## PtCd3 intermetallic (space group I4/mmm)
PET-OMat-S (machine-learned potential) results
ΔHf: -0.20 eV/atom

## O12 Se4 Sn1 Ti1 (space group P-1)
MACE-MPA-0 (machine-learned potential) results
cell volume per atom: 15.6 Å³/atom

## B8 MgTe, (0001) in-plane biaxial strain of +1.5%
HSE06 results
a: 4.259 Å
lattice parameter c: 6.774 Å
density: 4.741 g/cm^3
nearest-neighbor distance averaged over all atoms: 2.986 Å
d_min(Te–first shell): 2.986 Å
first-shell Te bond distance (max.): 2.986 Å
lab value: unstrained MgTe (wurtzite, P63mc): density 3.86 g/cm³ (calculated density)

## Pd3Hf intermetallic (space group Pm-3m)
HSE06 results
theoretical band-gap energy: 0.00 eV

## Cd2 Ge1 N4 Si1 (space group I-42m), (001) in-plane biaxial strain of +1.5%
r2SCAN results
lattice strain perpendicular to the (001) planes: -1.304 %

## mercury zinc antimonide (Hg2ZnSb2) (space group P3m1)
TM results
remark: doubtful: the cell isn't fully relaxed
near-Fermi-level density of states (DOS, window half-width ≈ 0.2 eV): 0.371 states/eV per atom

## C10H12As2O4 (space group P-1)
HSE06+D3 results
cell volume per atom: 11.2 Å³/atom

## manganese nitride (Mn3N) (space group P6322), (10-10) in-plane biaxial strain of +1.6%
HSE06 results
maximum local spin moment: 3.490 μ_B

## niobium manganese telluride (NbMn2Te6) (space group C2/m), (010) in-plane biaxial strain of -0.8%
rVV10 results
total magnetic moment per atom: 0.45 μ_B/atom

## HgCd3Se2Te2 (space group R3m), -3% biaxial strain in the (10-10) plane, other dimensions held
r2SCAN results
strain energy: 20.65 meV/atom
average in-plane stress (tensile positive): -3.463 GPa

## Al4 As3 Sb1 (space group R3m), [0001] axis strained uniaxially by +2%
HSE06 results
average transverse strain: -0.389 %

## Mn2Cd5Ga intermetallic (space group Pbam)
HSE06 results
cell volume per atom: 20.1 Å³/atom

## Mo2VReS8 (space group Imm2), +2.4% biaxial strain in the (010) plane, other dimensions held
PET-OMat-S+D3(BJ) (machine-learned potential) results
strain energy: 15.68 meV/atom
average in-plane stress (tensile positive): 5.898 GPa

## delafossite AgInO2, (11-20) in-plane biaxial strain of -2%
PET-OMAD-S+D3(BJ) (machine-learned potential) results
strain energy: 9.653 meV/atom
average in-plane stress (tensile positive): -5.413 GPa

## lead iron niobium oxide (Pb2FeNbO6) (space group Fm-3m), [110] axis strained uniaxially by +2.4%
MVS results
remark: not the ground state
maximum local spin moment: 4.157 μ_B
lab value: unstrained PbFe0.5Nb0.5O3 (alloy, rhombohedral perovskite, R3): ordered moment 0.8 μB (polycrystal, for Fe, 77 K, neutron diffraction)

## potassium thallium chloride (KTlCl4) (space group I41/a)
PBEsol results
theoretical band-gap energy: 2.32 eV

## Ti3MoCo2Cu2 (space group P4mm)
r2SCAN results
a: 4.289 Å
lattice parameter c: 5.822 Å
density: 7.510 g/cm^3
nearest-neighbor distance averaged over all atoms: 2.514 Å

## Ga2 Se4 Te1 (space group C2/m)
PET-OMAD-S+D3(BJ) (machine-learned potential) results
cell volume per atom: 23.6 Å³/atom

## As7 Lu2 Sb1 Sc6 (space group Imm2), [010] axis strained uniaxially by -1%
PET-MAD-S 1.6 (machine-learned potential) results
cell volume per atom: 21.5 Å³/atom

## A15 V3Ir (space group Pm-3n), +3% shear strain between [110] and [001]
rMGGAC results
remark: doubtful: the run may have ended in a false, metastable or unconverged electronic or spin state
near-Fermi-level density of states (DOS, window half-width ≈ 0.2 eV): 0.619 states/eV per atom

## TiAl2 intermetallic (space group Pmmn), (001) in-plane biaxial strain of -1.5%
r2SCAN results
a: 3.038 Å
unit-cell parameter b: 3.711 Å
lattice parameter c: 8.530 Å
density: 3.517 g/cm^3
nearest-neighbor distance averaged over all atoms: 2.780 Å
d_min(Ti–first shell): 2.784 Å
lab value: unstrained TiAl2 (I41/amd): density 3.512 g/cm³ (X-ray density)

## Co2Ru4Ni6Cu3 intermetallic (space group C2/m), [010] axis strained uniaxially by -0.75%
PBEsol results
a: 4.432 Å
unit-cell parameter b: 7.610 Å
lattice parameter c: 10.16 Å
density: 10.32 g/cm^3
nearest-neighbor distance averaged over all atoms: 2.494 Å
d_min(Co–first shell): 2.494 Å

## MoCr4Mg (space group F-43m)
PBEsol results
bulk modulus K: 216 GPa

## F3 In2 Sb3 Sc2 (space group C2)
mTASK results
onset energy of strong light absorption (abs. coeff. 10/μm): 1.453 eV
R at 589 nm: 38.06 %
refractive index n (λ = 589 nm): 3.517
optical constant k at λ = 589 nm: 1.520
refractive index n (λ = 193 nm): 1.248
optical constant k at λ = 193 nm: 1.487

## orthorhombic NiGe
LDA results
near-Fermi-level density of states (DOS, window half-width ≈ 0.2 eV): 0.295 states/eV per atom

## Hf1 Se2 Sn1 Te2 (space group Pm), -3% biaxial strain parallel to (001), zero out-of-plane strain
rev-vdW-DF2 results
near-Fermi-level density of states (DOS, window half-width ≈ 0.4 eV): 0.333 states/eV per atom
strain energy: 18.08 meV/atom
average in-plane stress (tensile positive): -3.432 GPa

## Ge4S3Te (space group C2/m)
r2SCAN results
ΔHf: -0.07 eV/atom

## B6 Ca1 O12 Pb2 (space group R-3)
revM11 results
theoretical smallest valence-to-conduction band gap at the same k-point: 10.89 eV

## Hf5Ga3 intermetallic (space group P63/mcm), (0001) in-plane biaxial strain of +1.6%
SevenNet-0 (machine-learned potential) results
strain energy: 3.994 meV/atom
average in-plane stress (tensile positive): 1.800 GPa

## iridium ruthenium germanide (IrRu3Ge4) (space group R3)
PBEsol results
near-Fermi-level density of states (DOS, window half-width ≈ 0.2 eV): 0.698 states/eV per atom

## YScIn6 (space group P4/mmm)
r2SCAN results
a: 4.562 Å
lattice parameter c: 9.120 Å
density: 7.198 g/cm^3
nearest-neighbor distance averaged over all atoms: 3.189 Å

## Ge1 In4 O14 Si3 (space group R-3m)
HSE06 results
cell volume per atom: 9.7 Å³/atom